HSE06 run on B1 Cu6 Sn2 (space group Fm-3m) finished: theoretical band-gap energy = 0.0 eV
HSEsol run on ordered In0.5Ga0.25Al0.25Sb (space group Pm) finished: theoretical band-gap energy = 0.4 eV